Computed values

With RS-DDH, we obtain for Be1 Mg5 S1 Se5 (R3, no. 146) a calculated minimum vertical band gap of 4.287 eV.

Calculations on Co3 Ni1 Pt1 (R3m, no. 160) (uniaxially strained by +1.5% along [010]) with PBEsol yield a cell length c of 30.43 Å, a calculated density of 12.19 g cm⁻³, an average nearest-neighbor distance ⟨d$_{NN}$⟩ of 2.458 Å, a distance from nickel to the closest atom in its first coordination shell of 2.432 Å, a longest Ni bond length in the first coordination shell of 2.648 Å and a mean strain normal to the load axis of -0.421 %.

Calculations on Ba2 Cd1 O3 (Pnma, no. 62) with MACE-MPA-0 (machine-learned potential) yield an enthalpy of formation of -2.2 eV atom⁻¹.

With rev-vdW-DF2, we obtain for germanium monosulfide (Imma, no. 74) an average DOS within approximately ±0.2 eV of the Fermi level of 0.084 states/eV per atom.